Simulation summary

According to r2SCAN+rVV10, a Si atom (in C3H9Si; bonded to 3 C, and to O of the surface) of the adsorbed product of the step O-H* + SiMe3(NMe2) → O-SiMe3* + HNMe2 on 4H-SiC(0001) with a monolayer of OH (one on each top Si site) (adsorbed at a surface density of 1.02 × 10¹⁴ per cm²) (remark: an idealized termination; the product may have lower forms) has a shortest bond length Si-C of 1.86 Å, a longest bond length Si-C of 1.88 Å, a bond length Si-O (to the surface) of 1.66 Å and a height above the adsorbate-free surface's top heavy atom of 1.7 Å.
At the RPBE//rev-vdW-DF2 level, the reaction Ru(hfac)2(CO)2* → Ru(CF3C(O)CC(CF3)O)(hfac)(CO)2* + H* on Ru(0001) (hfac: hexafluoroacetylacetonate) (remark: the reactant is unbound in this method, so this means little) shows an activation barrier from the adsorbed reactant of 1.25 eV.
At the transition-state theory on rev-vdW-DF2//r2SCAN+rVV10 level, the etch step (*O)3SiF + HF(g) → (*O)2SiF2 + *OH (HF breaking the Si-O back bond, with a neighbouring group of the surface as the proton's relay) on non-crystalline SiO2 with free OH at an areal density of 1.4 nm⁻² (reacting Si: initial d(Si-F) = 1.58 Å, d(Si-O) = 1.63, 1.63, 1.65 Å, 1.63 Å bond broken, 1.45 nm² supercell) (remark: r2SCAN+rVV10 missed its lab check on barriers; one patch of a glass that a learned potential made; one site of one small amorphous model; other bonds change too; the surface is metastable, as it has a lower form) shows a log10 of the rate of crossing the barrier in s⁻¹ (from the gas at 1 Torr, per free site, 25 °C) of -16.0, a log10 of the rate of crossing the barrier in s⁻¹ (from the gas at 1 Torr, per free site, 250 °C) of -7.7, a log10 of the rate of crossing the barrier in s⁻¹ (from the gas at 1 Torr, per free site, 600 °C) of -3.3, a log10 of the rate constant of crossing the barrier in s⁻¹ (from the adsorbed state, 25 °C) of -12.9, a log10 of the rate constant of crossing the barrier in s⁻¹ (from the adsorbed state, 250 °C) of -2.0 and a log10 of the rate constant of crossing the barrier in s⁻¹ (from the adsorbed state, 600 °C) of 3.8.
At the RPBE level, a Si•(Si₂Ge) dangling bond near the SiO2/Si0.5Ge0.5(001) interface with the Si0.5Ge0.5 held to the Si in-plane lattice (0.8 Å into the Si0.5Ge0.5 from interface 2, total charge 0, reaction: Si• + HF → Si-F + H) (remark: one path at one site in one model; the released atom ends up bonded, not free; not checked against measurements) shows an energy of the initial state relative to the neutral dangling bond alone and HF in the gas of 0.41 eV, an energy of the transition state relative to the neutral dangling bond alone and HF in the gas of 1.49 eV, an energy of the final state relative to the neutral dangling bond alone and HF in the gas of -0.41 eV and a reaction energy from separated reactants to separated products of 0.73 eV.
According to r2SCAN, Ga migration by the interstitial mechanism in monoclinic ZrO2 (P21/c) (path: the lowest for long-range travel within one plane, charge +3) (remark: a rival form or path lies close; not checked against measurements) has a migration volume (positive if pressure raises the barrier) of 3.5 Å³, a slope of the migration barrier with tensile biaxial strain in the (001) plane of -98 meV/% and a slope of the migration barrier with tensile strain under uniaxial stress along [100] of 50 meV/%.
According to r2SCAN-D4//ωB97X-D3(BJ), gaseous Te(CF3) (name: (trifluoromethyl)tellurium) (remark: not checked against measurements) has a vertical ionization energy of 9.32 eV, an adiabatic ionization energy of 9.15 eV, a vertical electron affinity of 2.43 eV, an adiabatic electron affinity of 2.56 eV and an anion vertical detachment energy of 2.65 eV.
At the RPBE level, a single Co adatom on one layer of pseudomorphic Nb on Mo(110) (remark: the same calculation in r2SCAN+rVV10 missed its lab check on metal adatoms; functionals disagree on its spin; the added element's arrangement is assumed) shows an adsorption energy from the free atom (negative if bound) of -3.957 eV.
At the binary-encounter-Bethe (BEB) theory on Hartree-Fock orbitals with an ωB97M-V threshold level, gaseous In(NCO) (name: (isocyanato)indium) (remark: not checked against measurements) shows a total electron-impact ionization cross section at 70 eV of 8.13 Å², a total electron-impact ionization cross section at 100 eV of 8.17 Å², a total electron-impact ionization cross section at 200 eV of 6.92 Å², a total electron-impact ionization cross section at 500 eV of 4.35 Å² and a total electron-impact ionization cross section at 1000 eV of 2.72 Å².
According to transition-state theory on r2SCAN-D4//PBE0-D3(BJ), the gas-phase reaction TaF5 + H2O → TaF4(OH) + HF (remark: not checked against measurements; the saddle lies below the separated products; the barrier from the reactants' complex may be much higher) has a log10 of the rate per molecule in s⁻¹ under 100 Pa of the co-reactant (200 °C) of 3.1, a log10 of the rate per molecule in s⁻¹ under 100 Pa of the co-reactant (300 °C) of 3.1 and a log10 of the rate per molecule in s⁻¹ under 100 Pa of the co-reactant (400 °C) of 3.1.
According to PBE0-D3(BJ)//ωB97X-D3(BJ), dissociative electron capture by gaseous TaH2F2 to give TaH2F + F⁻ (remark: not checked against measurements) has a thermochemical threshold energy at 0 K of 3.30 eV.
At the transition-state theory on r2SCAN+rVV10 level, the reaction Nb-O + H2O → Nb-OH + H-O of one molecule with one Nb-O bond in Nb2O5 (amorphous) (one typical bond, r = 1.91 Å, θ(Nb–O–Nb) = 151°, nearest neighbors of attacked Nb: 5 O, of leaving O: 2 Nb) (remark: not checked against measurements; a learned potential made the glass; other bonds change too; may be several orders of magnitude too high; the search is unsure in glasses with a metal; the attacked bond doesn't fully break; no tunnelling or back reaction) shows a log10 of the rate per bond in s⁻¹ (in equilibrium with the gas at 1 bar, 25 °C) of -10.5.
According to r2SCAN-D4//PBE0-D3(BJ), the gas-phase reaction Ir(MeCp)(C2H4)2 → Ir(C2H4)2 + MeCp (remark: not checked against measurements) has a bond dissociation enthalpy at 298 K of 328.9 kJ/mol.
At the rev-vdW-DF2 level, the reaction W((CH3)3CN)2(N(CH3)2)* → W((CH3)3CN)2* + N(CH3)2* on Si-terminated tetragonal WSi2(112) (remark: the barrier may be too low, as DFT didn't follow the whole path) shows a W-N distance in the transition state (breaking bond) of 2.91 Å, a magnitude of the transition state's imaginary frequency (rigid slab) of 49 cm-1, a net Bader charge on the adsorbate in the transition state of -1.01 e and a zero-point correction to the forward barrier of -0.06 eV.
According to ωB97X-D3(BJ), gaseous PBr (name: phosphorus monobromide) has a zero-point energy of 0.028 eV and a harmonic wavenumber of 456 cm-1.
At the r2SCAN level, the 6 Ga atoms in amorphous In-Ga-Zn oxide (In:Ga:Zn = 10:1:1) (defect-free, quenched sample 2) (remark: not checked against measurements; a learned potential made the glass) shows a mean initial-state Ga 1s binding-energy shift (of the 3 bonded to 4 O, relative to the mean of all) of 0.07 eV and a mean initial-state Ga 1s binding-energy shift (of the 3 bonded to 5 O, relative to the mean of all) of -0.07 eV.
According to r2SCAN, a V_O–F complex near the a-Al2O3/bixbyite In2O3(001) interface (in the bixbyite In2O3 region, d = 0.0 Å from interface 1) (remark: one site in one model; not checked against measurements) has a binding energy (positive if bound) relative to a free F atom (charge +1 before and after) of 7.00 eV, a binding energy (positive if bound) relative to a free F atom (Fermi level at the VBM of bixbyite In2O3) of 5.24 eV, a binding energy (positive if bound) relative to a free F atom (Fermi level at mid-gap of bixbyite In2O3) of 6.07 eV and a binding energy (positive if bound) relative to a free F atom (Fermi level at the CBM of bixbyite In2O3) of 6.53 eV.
At the LDA level, Al-doped polar orthorhombic (Pca2_1) Hf0.5Zr0.5O2 with Al on 6.25% of cation sites, compensating vacancies on 1.56% and uncompensated vacancies on 1.56% of the O sites (zero stress, one Hf15Zr15Al2O62 SQS supercell, coherent switching path through the t-phase) (remark: not checked against measurements; the tetragonal structure is distorted) shows a switching barrier of 64.0 meV per formula unit, an energy of the reversed state relative to the start, with the dopants left in place of 54.4 meV per formula unit and a spontaneous polarization (half the charge switched along c) of 53.3 μC/cm².
According to RPBE ΔSCF on r2SCAN+rVV10 geometries, a Si atom (bonded to 4 Br) of intact adsorbed SiBr4 on clean NiSi(010) (Pnma setting, b the shortest axis) (adsorbed at a surface density of 0.89 × 10¹⁴ per cm²) (remark: its lab check passed, but had no case like this; the thin slab distorts; the surface is metastable, as it has a lower form; at best metastable, as a reacted form is lower) has a core-level Si 2p3/2 binding energy (from the Fermi level, calibrated to one measured line) of 102.49 eV and a core-level Si 2p3/2 binding-energy shift (relative to the substrate's own line) of 2.81 eV.
At the LAK on r2SCAN geometries level, an O atom (bonded to 3 Ga; 3.89 Å from the defect) at interstitial H (charge +1; as a hydroxyl; nearest metals Zn at 2.4 Å, Zn at 2.5 Å, Zn at 2.7 Å, Ga at 3.1 Å and Ga at 3.1 Å) in amorphous In-Ga-Zn oxide (In:Ga:Zn = 1:2:1) (remark: such values missed their lab check; a learned potential made the glass) shows a quadrupole coupling C_Q of ¹⁷O of 5.56 MHz.
According to a collision-limit estimate on r2SCAN-D4//PBE0-D3(BJ), the gas-phase reaction Ag(iPrCp) → Ag + iPrCp (remark: not checked against measurements) has a log10 of an upper bound on the high-pressure rate constant in s⁻¹ (200 °C) of 1.5, a log10 of an upper bound on the high-pressure rate constant in s⁻¹ (300 °C) of 4.1 and a log10 of an upper bound on the high-pressure rate constant in s⁻¹ (400 °C) of 6.0.
According to HSE06 on r2SCAN+rVV10 geometries, an unsupported 8-cation-layer Hf0.5Zr0.5O2 (100) slab cleaved from the tetragonal P42/nmc phase (indexed with a = 3.6 Å, b = 3.6 Å, c = 5.2 Å, alternating Hf/Zr layers, no adsorbates) (remark: not checked against measurements; the film left that phase as it relaxed, and what it became depends on the search; the k-mesh can miss a band edge) has an ionisation energy (mean of both faces) of 6.67 eV, an electron affinity (mean of both faces) of 1.55 eV and a theoretical band gap (counting any surface states) of 5.1 eV.
At the binary-encounter-Bethe (BEB) theory on Hartree-Fock orbitals with an ωB97M-V threshold level, gaseous ZrF4(NH3) (name: amminetetrafluorozirconium) (remark: not checked against measurements; Hartree-Fock's electronic state may differ from DFT's) shows a total electron-impact ionization cross section at 15 eV of 0.110 Å², a total electron-impact ionization cross section at 20 eV of 1.09 Å², a total electron-impact ionization cross section at 30 eV of 4.09 Å², a total electron-impact ionization cross section at 50 eV of 7.36 Å², a total electron-impact ionization cross section at 70 eV of 8.84 Å² and a total electron-impact ionization cross section at 100 eV of 9.56 Å².
At the ωB97M-V/C-PCM//B3LYP-D4 level, the aqueous cleavage of the Zn-O bond of Zn(OH)(H2O)2-OZn(OH)(H2O)2 (a cluster model of an oxide of In, Ga, Zn or Sn, such as IGZO or ITO) by HO2⁻ (keeping its O-O bond) (3 additional explicit water molecules, 1 M etchant, pathway in which the metal first binds the incoming group) (remark: this method missed its lab check; includes the metal's uptake of water; the metal may hold too few waters; forms with a further bridge, which can be much lower, were left out) shows a Gibbs energy of the reactant complex relative to the separated reactants (25 °C) of -48.4 kJ/mol, a Gibbs energy of the first transition state relative to the separated reactants (Zn-O forms and H transfer, 25 °C) of -29.9 kJ/mol, a Gibbs energy of the intermediate relative to the separated reactants (with the bond whole and a new group other than water on the metal, 25 °C) of -43.6 kJ/mol, a Gibbs energy of the second transition state relative to the separated reactants (Zn-O breaks, 25 °C) of -18.2 kJ/mol and a Gibbs energy of the product complex relative to the separated reactants (25 °C) of -27.4 kJ/mol.
According to LAK, ZrAl3-type Pd3In (I4/mmm, No. 139) (crystal structure from r2SCAN) has a mean Fermi velocity of 7.30 ×10⁵ m/s.
At the r2SCAN+rVV10//rev-vdW-DF2 level, the reaction Ta(N(CH3)2)2(NH2)* → Ta(N(CH3)2)2* + NH2* on N-terminated ε-TaN(10-11) (remark: the same calculation in rev-vdW-DF2 missed its lab check) shows an activation barrier from the adsorbed reactant of 0.82 eV.
At the B2GP-PLYP-D3(BJ)//ωB97X-D3(BJ) level, gaseous ZnO (name: zinc monoxide) (remark: not checked against measurements) shows an anion vertical detachment energy of 2.17 eV.
According to HSE06, O vacancy near the amorphous HfO2/amorphous InGaZnO4 interface (layer: amorphous HfO2, distance from interface 2: 3.3 Å, bonded atoms: 4 Hf, Fermi level: VBM of a-InGaZnO4, reference: O2 molecules) (remark: one site in one model; a lower structure may be missing; not checked against measurements) has a formation energy (charge +2) of -2.44 eV.
At the r2SCAN level, Cd on the Bi site in Aurivillius-phase SrBi2Ta2O9 (Cmc21, No. 36) (remark: this charge state isn't settled) shows a distance from the Cd atom to its nearest neighbour, O (charge +1) of 2.25 Å, a displacement of the Cd atom from the lattice site (charge +1) of 0.20 Å, a distance from the Cd atom to its nearest neighbour, O (charge -1) of 2.27 Å and a displacement of the Cd atom from the lattice site (charge -1) of 0.13 Å.
At the r2SCAN level, a Zn atom (neighbours O at 1.91, 1.97 and 2.00 Å; nearest metal Zn at 2.86 Å; 2.16 Å from the defect) at an O vacancy (charge +1; the missing O was bonded to 1 In, 1 Ga and 2 Zn; nearest metals Ga at 1.8 Å, Zn at 2.2 Å, Zn at 2.3 Å, In at 2.5 Å and Zn at 3.5 Å) in amorphous In-Ga-Zn oxide (In:Ga:Zn = 2:1:3) (remark: not checked against measurements; a learned potential made the glass; the isotropic part lacks core polarization; this form is never the stable one in HSE06) shows an isotropic ⁶⁷Zn hyperfine coupling of 25.3 MHz, a principal ⁶⁷Zn hyperfine value (smallest in size) of 21.9 MHz, a principal ⁶⁷Zn hyperfine value (middle in size) of 23.0 MHz and a principal ⁶⁷Zn hyperfine value (largest in size) of 30.9 MHz.
At the BEEF-vdW on rev-vdW-DF2 geometries level, an ordered monolayer of the phosphonic acid C6H7O3P (R-PO(OH)2 → RPO3H* + H*, R = phenyl, H* on a surface anion) on unmodified Cu2O (111) surface (surface density 3.23 molecules per nm², 1 in each cell) (remark: this kind of calculation missed its lab check; such changes were mostly too negative; a non-stoichiometric surface may be more stable; includes a rearrangement of the surface) shows a change in work function on coating (the step in the vacuum level, with no band bending) of -0.90 eV.
According to HSE06 on r2SCAN+rVV10 geometries, a parallel bilayer of PtSe2 in AbC BcA stacking (sites lettered from the bottom, anions in capitals) (remark: not checked against measurements) has a valence band maximum relative to the vacuum above (at 0.24 of the way from Γ to K) of -5.738 eV, a share of the valence band maximum on layer 1 from the bottom of 50 %, a share of the valence band maximum on layer 2 from the bottom of 50 %, a conduction band minimum relative to the vacuum above (at 0.48 of the way from Γ to M) of -4.371 eV, a share of the conduction band minimum on layer 1 from the bottom of 50 % and a share of the conduction band minimum on layer 2 from the bottom of 50 %.
According to r2SCAN+rVV10//rev-vdW-DF2, CH3NH adsorbed on W(110) (remark: the same calculation in rev-vdW-DF2 missed its lab check) has a formation energy (against CH4(g), NH3(g) and H2(g)) of -0.45 eV.